Relaxed structures from a DFT study of these cases:
- an N vacancy with added 2 H near the interface of Si3N4 on the polar faces of Al0.25Ga0.75N
- an N vacancy near the interface of Si3N4 on the polar faces of Al0.25Ga0.75N

They can include metastable forms and reference structures, such as a clean host or a free molecule. Learned potentials proposed many of the starting structures, and made any amorphous part.

A periodic cell (Al20Ga55H23N145Si50, charge +5), relaxed in HSE06:
293
Lattice="11.4786 0 0 -0.4415 11.4701 0 -0.3003 -0.2072 23.7841" pbc="T T T"
H 7.309 10.271 0.043
N 10.197 1.2 0.478
N 0.038 6.633 0.544
N 9.174 4.409 0.691
N 6.995 1.979 0.823
N 3.834 2.715 0.837
N 0.751 3.524 0.842
N 6.091 5.026 0.775
N 10.565 9.676 0.845
N 4.306 11.078 0.778
N 5.255 8.044 0.943
N 2.13 8.9 0.852
N 1.64 0.417 0.98
N 3.102 5.806 1.005
N 8.308 7.37 0.952
N 7.474 10.41 1.029
Ga 8.749 2.496 1.231
Al 0.406 1.68 1.35
Ga 10.142 7.856 1.34
Al 9.255 10.969 1.315
Ga 6.54 0.268 1.411
Ga 3.369 0.894 1.432
Ga 5.686 3.19 1.391
Ga 10.955 4.873 1.39
Ga 1.788 7.056 1.366
Al 0.844 10.187 1.419
Ga 2.577 4.088 1.453
Ga 7.834 5.569 1.451
Al 4.771 6.27 1.456
Ga 3.904 9.33 1.495
Ga 6.994 8.626 1.574
N 9.234 10.938 3.247
N 0.361 1.758 3.278
N 8.798 2.513 3.26
N 10.971 4.846 3.317
N 10.102 7.84 3.331
N 0.865 10.075 3.339
N 6.533 0.201 3.379
N 3.502 0.953 3.389
N 5.665 3.32 3.365
N 2.579 4.048 3.412
N 7.835 5.549 3.404
N 4.836 6.33 3.392
N 1.735 7.117 3.383
N 3.903 9.322 3.433
N 6.962 8.609 3.506
Ga 1.693 0.449 3.883
Ga 10.107 1.244 3.924
Ga 7.004 2.012 3.895
Ga 0.811 3.517 3.946
Ga 9.218 4.276 3.928
Al 3.045 5.826 3.882
Ga 10.556 9.655 3.91
Ga 7.464 10.448 3.949
Ga 3.906 2.751 3.969
Al 6.086 5.049 3.961
Ga -0.019 6.602 3.973
Ga 8.34 7.338 3.984
Al 5.21 8.078 4.004
Al 2.144 8.856 3.986
Ga 4.35 11.143 4.019
N 3.007 5.839 5.844
N 1.704 0.463 5.888
N 10.111 1.224 5.899
N 6.998 1.959 5.902
N 3.899 2.746 5.931
N 0.785 3.541 5.923
N 9.269 4.287 5.913
N 6.104 5.033 5.872
N 5.185 8.128 5.911
N 2.168 8.854 5.908
N 10.549 9.66 5.891
N 7.433 10.468 5.935
N -0.015 6.554 5.956
N 8.341 7.358 6.036
N 4.377 11.129 5.995
Ga 7.87 5.493 6.423
Ga 6.94 8.688 6.427
Al 6.548 0.223 6.504
Ga 3.458 0.962 6.531
Ga 0.401 1.736 6.527
Ga 8.772 2.479 6.48
Ga 5.666 3.237 6.495
Ga 2.578 4.048 6.484
Al 11.004 4.794 6.498
Ga 4.767 6.313 6.478
Al 1.743 7.093 6.462
Ga 10.184 7.888 6.472
Al 3.887 9.376 6.503
Ga 0.85 10.16 6.516
Ga 9.227 10.924 6.513
N 6.55 0.214 8.441
N 11.012 4.792 8.422
N 1.74 7.095 8.379
N 3.927 9.33 8.421
N 3.438 0.995 8.525
N 0.433 1.698 8.531
N 8.772 2.494 8.455
N 5.639 3.274 8.484
N 2.625 4.008 8.476
N 7.837 5.534 8.463
N 4.834 6.313 8.474
Ga 8.32 7.357 8.495
N 10.118 7.913 8.526
N 6.946 8.636 8.496
N 0.853 10.194 8.524
N 9.226 10.917 8.494
Ga 6.99 2.002 9.045
Ga 9.239 4.286 8.952
Al 6.088 5.018 8.978
Ga -0.01 6.591 8.98
Al 5.205 8.079 8.974
Ga 7.454 10.438 9.03
Ga 4.32 11.138 9.029
Al 1.736 0.458 9.141
Ga 10.114 1.236 9.078
Al 3.902 2.751 9.062
Ga 0.869 3.504 9.094
Ga 3.028 5.804 9.053
Ga 2.152 8.862 9.072
Ga 10.575 9.722 9.153
N 9.251 4.305 10.923
N 6.099 4.98 10.913
N 0.03 6.632 10.934
N 5.186 8.059 10.912
N 10.097 1.287 11.043
N 7.06 1.996 11.049
N 3.898 2.76 10.988
N 2.996 5.829 11.033
N 4.296 11.036 11.005
N 1.727 0.474 11.098
N 0.836 3.502 11.119
N 2.16 8.805 11.071
N 7.487 10.431 11.05
N 10.589 9.82 11.222
Ga 11.026 4.858 11.515
Ga 7.792 5.224 11.541
Ga 6.466 0.225 11.593
Al 0.379 1.718 11.642
Al 8.82 2.526 11.554
Ga 5.634 3.159 11.63
Ga 4.773 6.239 11.558
Ga 6.694 8.872 11.568
Al 3.87 9.281 11.584
Ga 3.508 0.972 11.678
Al 1.74 7.056 11.669
Ga 10.558 8.043 11.709
Ga 2.607 4.045 11.781
Ga 9.171 11.072 11.824
Ga 1.027 10.192 11.895
H 0.225 1.505 13.213
H 3.876 1.141 13.293
N 6.134 -0.027 13.419
N 8.906 2.979 13.354
N 10.77 5.207 13.433
N 8.045 5.792 13.448
N 9.988 7.759 13.441
N 6.959 8.25 13.409
N 5.152 6.015 13.45
N 1.363 7.172 13.526
N 4.035 8.642 13.542
N 2.936 4.319 13.649
N 5.552 3.113 13.694
N 9.029 0.035 13.828
H 7.078 5.603 13.771
N 1.571 9.847 13.813
H -0.062 4.508 13.894
Si 9.212 4.534 13.948
H 6.932 9.152 13.902
H 6.523 3.294 13.959
H 4.252 9.56 13.967
Si 5.348 7.537 14.111
Si 8.464 7.471 14.05
Si 4.529 4.579 14.239
Si -0.187 6.796 14.16
H 0.438 2.652 14.31
Si 2.339 8.357 14.347
Si 5.493 1.303 14.411
H 9.34 11.049 14.412
Si 6.966 11.299 14.547
Si 8.821 1.775 14.586
N 0.522 3.439 14.964
N 7.222 1.455 15.123
Si 2.156 3.921 15.129
Si 0.881 10.628 15.115
N 1.499 0.831 15.358
N 10.655 10.661 15.519
N 9.184 4.346 15.595
N 4.621 0.444 15.741
N 10.093 1.866 15.745
N 3.367 2.747 15.667
N 8.453 7.882 15.696
N 6.588 10.165 15.737
N 5.68 7.669 15.755
N 4.703 4.832 15.938
N -0.409 6.789 15.863
Si 10.615 3.47 16.048
N 2.796 8.045 15.993
Si -0.118 0.817 16.147
Si 2.994 1.194 16.141
H 9.028 5.11 16.245
N 1.935 5.271 16.24
Si 7.02 8.606 16.351
N 1.267 10.022 16.728
Si 4.52 3.337 16.848
Si 9.809 7.596 16.788
Si 4.346 7.931 16.78
Si 5.24 10.872 16.792
H 6.415 2.065 16.935
Si 0.49 5.749 17.038
Si 3.427 5.393 17.067
Si -0.383 10.214 17.158
N 4.222 9.575 17.362
N 11.061 4.227 17.468
Si 2.482 9.177 17.472
N 5.66 2.34 17.563
H 6.809 6.052 17.699
N -0.161 0.331 17.848
N 2.562 1.376 17.77
N 10.276 8.931 17.784
N 9.386 6.428 17.933
N 4.05 6.7 17.948
N 6.808 0.112 18.009
N 3.473 4 18.039
N 7.072 8.774 18.022
H 2.031 0.631 18.196
N 0.588 6.77 18.429
Si 7.917 5.995 18.672
H 8.647 2.182 18.835
Si 2.673 2.728 18.811
Si 7.348 10.381 18.752
Si 10.053 3.895 18.931
Si 5.85 1.29 19.022
N 9.652 2.221 18.957
N 8.358 4.439 19.214
Si 10.56 6.519 19.243
N 2.093 8.856 19.18
Si 10.355 0.697 19.29
N 8.963 10.688 19.34
Si 10.086 9.31 19.507
Si 6.491 8.128 19.607
Si 4.269 6.277 19.696
N 4.966 -0.085 19.804
N 1.32 3.037 19.842
Si 1.592 7.274 19.799
N 3.872 2.263 19.924
N 10.943 4.986 19.928
N 5.415 4.903 20.02
N 2.554 5.868 20.112
N 7.488 6.862 20.111
N 4.878 7.929 20.118
N 6.414 2.485 20.216
N 9.872 7.78 20.163
N 6.633 9.759 20.18
N 2.129 0.331 20.344
Si 7.104 4.061 20.312
N -0.041 9.901 20.43
Si 1.705 10.076 20.433
Si 1.134 4.664 20.485
Si 4.902 3.36 20.617
Si 3.765 0.717 20.659
Si 4.767 9.741 20.668
Si 1.121 1.6 20.92
N 10.982 0.935 21
H -0.397 10.712 20.953
Si 8.684 7.377 21.34
H 0.136 8.227 21.346
N 0.68 7.366 21.388
N 3.124 9.897 21.519
Si 7.25 10.099 21.787
N 8.365 0.281 22.02
N 7.339 4.329 22.043
N 0.772 4.834 22.191
N 9.541 6.032 22.218
N 8.188 8.746 22.186
H 7.555 0.842 22.305
N 4.06 0.942 22.33
N 4.499 3.64 22.263
N 5.517 10.146 22.261
Si 9.802 1.255 22.386
N 1.661 2.295 22.404
N 10.102 3.036 22.387
H 5.443 6.139 22.401
Si -0.174 6.241 22.5
Si 8.952 4.406 22.697
Si 5.753 4.752 22.8
Si 4.042 10.831 22.813
Si 3.415 2.411 22.901
Si 0.362 3.351 22.901
H 1.9 8.686 23.615
H 10.218 9.446 23.606
H 7.947 7.328 23.726
H 5.001 7.894 23.707

A periodic cell (Al20Ga55H23N145Si50, charge +5), relaxed in HSE06:
293
Lattice="11.4786 0 0 -0.4415 11.4701 0 -0.3003 -0.2072 23.7841" pbc="T T T"
H 7.3 10.279 0.042
N 10.195 1.198 0.476
N 0.036 6.632 0.545
N 9.172 4.408 0.691
N 6.992 1.98 0.821
N 3.831 2.714 0.837
N 0.748 3.522 0.843
N 6.088 5.027 0.775
N 10.562 9.676 0.844
N 4.304 11.078 0.777
N 5.252 8.044 0.94
N 2.126 8.9 0.852
N 1.637 0.416 0.981
N 3.098 5.806 1.003
N 8.306 7.369 0.951
N 7.47 10.411 1.028
Ga 8.746 2.495 1.23
Ga 10.14 7.855 1.341
Al 9.252 10.969 1.313
Ga 6.536 0.27 1.411
Ga 3.366 0.893 1.431
Al 0.403 1.679 1.35
Ga 5.683 3.191 1.39
Ga 10.953 4.872 1.391
Ga 7.832 5.569 1.45
Ga 1.786 7.055 1.367
Al 0.84 10.186 1.42
Ga 2.574 4.088 1.453
Al 4.768 6.27 1.454
Ga 3.901 9.33 1.493
Ga 6.991 8.626 1.57
N 9.231 10.939 3.246
N 0.357 1.759 3.278
N 8.795 2.515 3.26
N 10.968 4.848 3.318
N 10.099 7.841 3.332
N 0.861 10.075 3.34
N 6.529 0.204 3.377
N 3.499 0.955 3.388
N 5.662 3.323 3.364
N 2.576 4.05 3.412
N 7.832 5.55 3.403
N 4.833 6.331 3.389
N 1.733 7.117 3.384
N 3.899 9.323 3.431
N 6.959 8.61 3.501
Ga 1.69 0.45 3.881
Ga 10.103 1.245 3.923
Ga 7 2.014 3.894
Ga 0.808 3.518 3.945
Ga 9.214 4.277 3.927
Al 3.043 5.828 3.883
Ga 10.551 9.656 3.91
Ga 7.46 10.45 3.946
Ga 3.903 2.753 3.967
Al 6.083 5.052 3.96
Ga -0.022 6.604 3.974
Ga 8.336 7.34 3.983
Al 5.207 8.079 4.001
Al 2.141 8.857 3.986
Ga 4.346 11.144 4.018
N 3.005 5.843 5.846
N 1.699 0.465 5.886
N 10.107 1.227 5.898
N 6.994 1.962 5.9
N 3.896 2.75 5.929
N 0.782 3.544 5.923
N 9.265 4.29 5.914
N 6.1 5.038 5.872
N 5.181 8.132 5.904
N 2.164 8.855 5.908
N 10.544 9.661 5.895
N 7.428 10.472 5.929
N -0.018 6.556 5.961
N 8.338 7.361 6.034
N 4.373 11.132 5.992
Ga 7.866 5.497 6.423
Ga 6.933 8.693 6.428
Al 6.543 0.227 6.503
Ga 3.455 0.966 6.528
Ga 0.397 1.739 6.523
Ga 8.766 2.482 6.478
Ga 5.662 3.242 6.495
Ga 2.576 4.051 6.484
Al 11 4.794 6.496
Ga 4.766 6.32 6.481
Al 1.742 7.095 6.464
Ga 10.177 7.889 6.47
Al 3.886 9.378 6.502
Ga 0.847 10.162 6.513
Ga 9.218 10.927 6.512
N 6.544 0.22 8.437
N 11.009 4.792 8.424
N 1.737 7.097 8.385
N 3.924 9.334 8.418
N 3.431 1.002 8.517
N 0.427 1.703 8.527
N 8.766 2.499 8.453
N 5.636 3.282 8.482
N 2.623 4.015 8.476
N 7.835 5.539 8.466
N 4.835 6.324 8.477
Ga 8.309 7.364 8.497
N 10.113 7.913 8.54
N 6.941 8.642 8.476
N 0.848 10.195 8.523
N 9.216 10.921 8.495
Ga 9.234 4.288 8.95
Ga 6.983 2.005 9.046
Al 6.084 5.024 8.983
Ga -0.012 6.588 8.969
Al 5.209 8.092 8.992
Ga 7.439 10.435 9.039
Ga 4.311 11.144 9.025
Al 1.732 0.463 9.134
Ga 10.107 1.242 9.072
Al 3.9 2.755 9.062
Ga 0.871 3.505 9.092
Ga 3.035 5.809 9.057
Ga 2.153 8.866 9.07
Ga 10.568 9.731 9.137
N 9.251 4.309 10.924
N 6.1 4.988 10.916
N 0.027 6.618 10.944
N 5.193 8.089 10.916
N 10.091 1.296 11.037
N 7.053 2.004 11.05
N 3.897 2.767 10.984
N 3.007 5.835 11.036
N 7.464 10.44 11.039
N 4.276 11.048 10.991
N 1.714 0.476 11.083
N 0.84 3.502 11.123
N 2.154 8.806 11.073
N 10.576 9.825 11.239
Ga 11.024 4.839 11.515
Ga 7.794 5.242 11.531
Ga 6.447 0.228 11.581
Al 0.375 1.715 11.637
Al 8.811 2.531 11.553
Ga 5.629 3.167 11.637
Ga 4.79 6.269 11.571
Al 3.877 9.289 11.576
Ga 3.495 0.98 11.686
Al 1.757 7.055 11.67
Ga 10.587 8.046 11.651
Ga 6.698 8.89 11.673
Ga 2.619 4.05 11.783
Ga 9.135 11.086 11.799
Ga 1.043 10.205 11.89
H 0.221 1.499 13.209
H 3.772 1.126 13.28
N 6.1 -0.021 13.407
N 8.916 2.972 13.358
N 10.764 5.239 13.438
N 8.102 5.802 13.44
N 6.974 8.22 13.38
N 5.17 6.031 13.459
N 1.388 7.17 13.534
N 10.025 7.858 13.511
N 4.055 8.657 13.535
N 5.548 3.111 13.706
N 2.941 4.334 13.651
H 7.107 5.65 13.719
N 9.021 0.014 13.802
N 1.568 9.83 13.811
H -0.062 4.525 13.909
H 10.218 8.786 13.915
H 4.28 9.583 13.94
H 6.522 3.301 13.959
Si 9.213 4.525 13.961
Si 8.365 7.505 14.052
Si 5.441 7.59 14.073
Si 4.538 4.609 14.238
Si -0.111 6.744 14.208
H 0.436 2.66 14.291
Si 2.389 8.363 14.345
Si 5.539 1.307 14.441
H 9.329 11.037 14.386
Si 6.947 11.221 14.504
Si 8.818 1.741 14.571
N 0.514 3.454 14.938
N 7.234 1.41 15.106
Si 2.16 3.92 15.124
Si 0.912 10.62 15.122
N 1.498 0.822 15.361
N 10.673 10.616 15.502
N 9.191 4.334 15.605
N 10.1 1.845 15.726
N 3.354 2.749 15.673
N 5.702 7.663 15.747
N 8.476 7.903 15.695
N 4.628 0.456 15.75
N 6.579 10.185 15.77
N 4.7 4.832 15.943
N -0.398 6.78 15.882
Si 10.619 3.45 16.045
N 2.813 8.042 15.992
Si -0.122 0.789 16.134
Si 2.997 1.195 16.144
N 1.932 5.269 16.238
H 9.043 5.098 16.257
Si 7.019 8.624 16.333
N 1.288 10.017 16.733
Si 4.515 3.338 16.848
Si 9.806 7.586 16.803
Si 4.37 7.926 16.766
Si 5.254 10.879 16.801
H 6.418 2.075 16.948
Si 3.428 5.397 17.066
Si 0.496 5.727 17.059
Si -0.363 10.192 17.16
N 4.236 9.572 17.362
N 11.067 4.206 17.469
Si 2.505 9.167 17.477
N 5.659 2.348 17.57
H 6.811 6.042 17.696
N -0.167 0.309 17.832
N 2.561 1.373 17.772
N 10.291 8.917 17.79
N 9.388 6.412 17.937
N 4.052 6.703 17.946
N 6.816 0.124 18.027
N 3.466 4.003 18.041
N 7.08 8.773 18.016
H 2.057 0.618 18.21
N 0.59 6.756 18.441
Si 7.914 5.984 18.673
H 8.655 2.162 18.783
Si 2.671 2.728 18.811
Si 7.35 10.378 18.751
N 9.653 2.207 18.948
Si 10.051 3.881 18.935
Si 5.853 1.289 19.03
N 8.357 4.427 19.216
N 2.096 8.849 19.183
Si 10.357 0.684 19.285
Si 10.56 6.508 19.252
N 8.968 10.678 19.341
Si 10.089 9.302 19.512
Si 6.494 8.126 19.597
Si 4.273 6.276 19.693
N 4.963 -0.087 19.806
N 1.318 3.033 19.843
Si 1.596 7.269 19.806
N 3.867 2.263 19.926
N 10.941 4.974 19.93
N 5.416 4.9 20.02
N 2.558 5.864 20.117
N 7.488 6.858 20.108
N 4.882 7.926 20.117
N 6.409 2.482 20.225
N 9.873 7.773 20.165
N 6.634 9.755 20.179
N 2.129 0.326 20.344
Si 7.102 4.054 20.315
N -0.038 9.895 20.433
Si 1.708 10.07 20.435
Si 1.135 4.658 20.489
Si 4.898 3.36 20.619
Si 3.764 0.717 20.659
Si 4.769 9.736 20.666
Si 1.121 1.596 20.919
N 10.982 0.932 20.995
H -0.395 10.707 20.955
Si 8.681 7.371 21.341
H 0.137 8.223 21.348
N 0.68 7.361 21.392
N 3.125 9.891 21.522
Si 7.25 10.094 21.785
N 8.365 0.277 22.017
N 7.338 4.328 22.045
N 0.771 4.83 22.193
N 9.54 6.028 22.218
N 8.188 8.741 22.186
H 7.554 0.838 22.297
N 4.058 0.941 22.33
N 4.495 3.64 22.264
N 5.518 10.144 22.26
Si 9.8 1.252 22.383
N 1.658 2.291 22.404
N 10.1 3.032 22.386
H 5.442 6.139 22.399
Si -0.175 6.237 22.503
Si 8.95 4.403 22.697
Si 5.751 4.751 22.8
Si 4.042 10.829 22.812
Si 3.413 2.41 22.901
Si 0.36 3.347 22.902
H 1.896 8.685 23.615
H 10.215 9.445 23.606
H 7.946 7.328 23.725
H 4.996 7.895 23.705

A periodic cell (Al20Ga55H23N145Si50, charge +5), relaxed in HSE06:
293
Lattice="11.4786 0 0 -0.4415 11.4701 0 -0.3003 -0.2072 23.7841" pbc="T T T"
H 7.257 10.302 0.031
N 10.19 1.197 0.467
N 0.029 6.628 0.552
N 9.168 4.402 0.682
N 6.984 1.982 0.809
N 3.824 2.713 0.827
N 0.745 3.515 0.834
N 6.083 5.028 0.762
N 2.117 8.899 0.832
N 4.297 11.079 0.767
N 5.24 8.046 0.922
N 10.551 9.668 0.85
N 1.628 0.415 0.97
N 3.093 5.801 0.987
N 8.304 7.37 0.966
N 7.455 10.417 1.015
Ga 8.74 2.488 1.211
Al 0.395 1.676 1.34
Ga 1.788 7.054 1.341
Ga 10.139 7.847 1.339
Al 9.237 10.974 1.288
Ga 6.52 0.278 1.401
Ga 3.359 0.895 1.416
Ga 5.673 3.19 1.371
Ga 2.568 4.083 1.44
Ga 10.948 4.858 1.37
Ga 7.822 5.557 1.425
Al 4.761 6.269 1.433
Al 0.837 10.187 1.4
Ga 6.972 8.637 1.544
Ga 3.89 9.335 1.476
N 8.782 2.511 3.245
N 9.213 10.948 3.225
N 0.347 1.753 3.271
N 5.647 3.318 3.345
N 10.96 4.832 3.297
N 0.853 10.076 3.324
N 6.512 0.209 3.365
N 3.485 0.955 3.377
N 2.565 4.05 3.401
N 7.815 5.538 3.39
N 4.821 6.332 3.368
N 1.734 7.119 3.365
N 10.084 7.839 3.392
N 3.88 9.328 3.413
N 6.935 8.619 3.489
Ga 1.683 0.453 3.879
Ga 10.09 1.252 3.919
Ga 6.986 2.018 3.887
Ga 0.804 3.507 3.941
Ga 9.208 4.265 3.911
Al 6.057 5.043 3.94
Al 3.038 5.823 3.874
Ga 0.005 6.562 3.923
Ga 8.275 7.326 3.907
Ga 10.544 9.703 3.871
Ga 7.445 10.466 3.929
Ga 3.892 2.751 3.959
Al 5.177 8.079 3.982
Al 2.129 8.86 3.976
Ga 4.333 11.147 4.01
N 6.069 5.034 5.84
N 2.989 5.845 5.836
N 1.683 0.457 5.883
N 10.095 1.221 5.892
N 6.98 1.973 5.889
N 3.878 2.748 5.918
N 0.768 3.542 5.915
N 9.262 4.28 5.884
N -0.023 6.538 5.942
N 5.146 8.133 5.877
N 2.14 8.857 5.898
N 10.526 9.67 5.888
N 7.417 10.496 5.904
N 4.361 11.133 5.981
N 8.303 7.359 6.095
Ga 10.143 7.861 6.065
Ga 7.834 5.427 6.405
Ga 6.862 8.751 6.406
Al 6.527 0.244 6.503
Ga 3.442 0.967 6.529
Ga 0.385 1.737 6.528
Ga 8.755 2.477 6.484
Ga 5.641 3.242 6.499
Ga 2.562 4.05 6.485
Al 10.981 4.777 6.506
Ga 4.752 6.32 6.482
Al 1.736 7.1 6.465
Al 3.861 9.384 6.501
Ga 0.834 10.159 6.53
Ga 9.197 10.933 6.529
Ga 8.234 7.36 8.259
N 6.538 0.229 8.429
N 8.757 2.515 8.447
N 10.99 4.802 8.425
N 7.813 5.526 8.401
N 1.723 7.109 8.377
N 6.904 8.672 8.421
N 3.904 9.341 8.408
N 3.422 1.006 8.508
N 0.415 1.706 8.521
N 5.625 3.291 8.476
N 2.608 4.018 8.467
N 4.828 6.33 8.466
N 0.825 10.191 8.53
N 9.208 10.924 8.501
N 9.996 7.887 8.887
Ga 9.202 4.311 8.993
Al 6.086 5.032 9.004
Ga 0.021 6.56 9.01
Al 5.197 8.103 8.995
Ga 4.307 11.151 9.034
Al 1.727 0.473 9.137
Ga 10.091 1.259 9.084
Ga 6.976 2.017 9.057
Al 3.892 2.762 9.067
Ga 0.858 3.507 9.108
Ga 3.034 5.807 9.059
Ga 2.148 8.874 9.094
Ga 7.425 10.439 9.054
Ga 10.565 9.794 9.231
H 9.715 7.643 9.838
N 9.211 4.34 10.939
N 6.109 5.003 10.919
N 5.201 8.102 10.905
N 10.083 1.304 11.037
N 7.052 2.013 11.048
N 3.897 2.778 10.978
N 3.002 5.833 11.019
N 0.038 6.637 10.979
N 7.468 10.438 11.041
N 4.28 11.059 10.99
N 1.716 0.491 11.069
N 0.825 3.512 11.12
N 2.164 8.815 11.082
N 10.594 9.843 11.285
Ga 10.997 4.85 11.546
Ga 6.452 0.239 11.589
Al 0.368 1.722 11.641
Al 8.811 2.562 11.562
Ga 5.631 3.189 11.639
Ga 4.786 6.276 11.566
Al 3.893 9.3 11.593
Ga 3.497 0.997 11.692
Ga 7.754 5.271 11.702
Al 1.778 7.052 11.688
Ga 6.715 8.88 11.692
Ga 2.612 4.052 11.789
Ga 10.684 8.082 11.814
Ga 9.132 11.102 11.832
Ga 1.071 10.237 11.911
H 0.235 1.472 13.209
H 3.724 1.121 13.274
N 6.117 0.016 13.415
N 8.961 2.985 13.361
N 8.231 5.823 13.413
N 5.064 6.071 13.441
N 6.995 8.219 13.386
N 10.86 5.218 13.469
N 1.414 7.193 13.543
N 4.086 8.69 13.537
N 10.071 7.878 13.604
N 5.562 3.13 13.708
N 2.94 4.308 13.653
N 9.037 0.026 13.805
N 1.598 9.848 13.813
H 6.53 3.362 13.949
H 0.033 4.515 13.914
H 4.314 9.614 13.944
Si 9.242 4.567 13.955
Si 8.366 7.41 14.046
Si 5.469 7.58 14.062
H 10.242 8.786 14.06
Si 4.542 4.634 14.227
Si -0.075 6.737 14.242
H 0.464 2.629 14.323
Si 2.428 8.38 14.342
H 9.342 11.046 14.389
Si 5.585 1.342 14.465
Si 6.967 11.233 14.51
Si 8.844 1.769 14.575
N 0.55 3.409 14.982
N 7.263 1.424 15.125
Si 2.181 3.903 15.135
Si 0.931 10.62 15.129
N 1.522 0.817 15.372
N 10.691 10.614 15.502
N 9.224 4.327 15.602
N 10.114 1.838 15.744
N 3.385 2.744 15.681
N 5.715 7.663 15.742
N 8.483 7.873 15.698
N 4.658 0.465 15.757
N 6.602 10.186 15.77
N 4.703 4.84 15.938
N -0.373 6.77 15.912
N 2.832 8.045 15.993
Si -0.102 0.787 16.139
Si 3.023 1.192 16.149
Si 10.638 3.446 16.053
N 1.941 5.263 16.243
H 9.042 5.08 16.255
Si 7.041 8.613 16.319
N 1.3 10.008 16.738
Si 4.537 3.348 16.85
Si 9.808 7.572 16.8
Si 4.391 7.928 16.761
Si 5.275 10.875 16.797
H 6.436 2.081 16.952
Si 3.44 5.401 17.06
Si 0.508 5.717 17.074
Si -0.352 10.181 17.157
N 4.254 9.573 17.366
N 11.08 4.2 17.486
Si 2.524 9.163 17.475
N 5.681 2.357 17.579
H 6.817 6.04 17.7
N -0.153 0.298 17.837
N 2.575 1.373 17.776
N 10.3 8.907 17.791
N 4.061 6.707 17.947
N 6.836 0.123 18.029
N 3.483 4.01 18.044
N 9.398 6.409 17.951
N 7.089 8.771 18.01
H 2.052 0.625 18.204
N 0.601 6.745 18.46
H 8.701 2.146 18.631
Si 7.922 5.979 18.674
Si 7.364 10.371 18.747
Si 2.678 2.735 18.804
Si 10.06 3.878 18.94
Si 5.879 1.283 19.026
N 9.66 2.2 18.955
N 8.362 4.421 19.216
N 2.11 8.846 19.185
Si 10.364 0.677 19.278
Si 10.566 6.505 19.258
N 8.979 10.67 19.345
Si 10.102 9.297 19.507
Si 6.501 8.123 19.586
Si 4.28 6.275 19.688
N 4.975 -0.084 19.806
N 1.32 3.035 19.837
Si 1.607 7.268 19.811
N 3.855 2.273 19.938
N 10.94 4.971 19.946
N 5.425 4.899 20.024
N 2.569 5.863 20.128
N 7.494 6.857 20.109
N 4.891 7.925 20.117
N 6.409 2.475 20.233
N 9.883 7.772 20.175
N 6.643 9.749 20.177
N 2.137 0.323 20.343
Si 7.107 4.045 20.307
N -0.027 9.89 20.435
Si 1.717 10.068 20.429
Si 1.141 4.659 20.486
Si 3.771 0.722 20.649
Si 4.901 3.36 20.614
Si 4.779 9.733 20.66
Si 1.128 1.596 20.907
N 10.989 0.932 20.99
H -0.385 10.701 20.955
Si 8.682 7.372 21.338
N 0.689 7.363 21.405
H 0.146 8.225 21.355
N 3.133 9.887 21.52
Si 7.257 10.087 21.78
N 8.371 0.271 22.01
N 7.339 4.325 22.04
N 0.775 4.83 22.197
N 9.54 6.028 22.224
N 8.19 8.734 22.202
H 7.556 0.84 22.26
N 4.062 0.941 22.324
N 4.496 3.643 22.262
N 5.526 10.142 22.261
Si 9.804 1.251 22.361
N 1.66 2.289 22.397
N 10.1 3.031 22.38
H 5.447 6.146 22.394
Si -0.176 6.236 22.493
Si 8.951 4.4 22.684
Si 5.751 4.754 22.781
Si 4.045 10.829 22.798
Si 3.413 2.41 22.887
Si 0.361 3.343 22.89
H 1.888 8.686 23.595
H 10.194 9.419 23.611
H 7.961 7.34 23.737
H 4.982 7.899 23.686
